First-principles data

Compound	System	Method	Remark	Core-level N 1s binding-energy shift (relative to N bonded to 2 C and Ga in gaseous Ga(NMe2)3) [eV]
(101) face of alpha-cristobalite SiO₂ carrying 4.9 hydroxyls per square nanometre as single silanols	N atom (in C6H19GaN3; bonded to H, 2 C and Ga; donating an H bond to O) of reacted Ga(NMe2)3 (turned into C6H19GaN3 (with H from the slab, on O)), coverage 0.61 per nm²	PBEsol ΔSCF on r²SCAN+rVV10 geometries	not checked against measurements; other products may be lower	2.70